Computed values

We ran PBEsol+DMFT on V<sub>7</sub>Ru [I4/mmm] and found that its largest local d moment surviving at long times in the paramagnet is 0.337 μ_B, its maximum equal-time d-shell moment is 1.914 μ_B and its quasiparticle mass enhancement is 1.285.
When MnCo<sub>7</sub> [Fm-3m] is calculated with PBEsol+DMFT, the largest local d moment surviving at long times in the paramagnet is 2.319 μ_B and the maximum equal-time d-shell moment is 2.891 μ_B.
When Cd<sub>5</sub>CrNi<sub>2</sub>O<sub>8</sub> [P4/mmm] (at the lattice parameters of Mg<sub>5</sub>CrNi<sub>2</sub>O<sub>8</sub>) is calculated with PBEsol+DMFT, the largest local d moment surviving at long times in the paramagnet is 3.834 μ_B and the maximum equal-time d-shell moment is 3.903 μ_B.
When Zr2NbB4 [Immm] is calculated with PBEsol+DMFT, the largest local d moment surviving at long times in the paramagnet is 0.025 μ_B, the maximum equal-time d-shell moment is 1.669 μ_B and the quasiparticle mass enhancement is 1.012.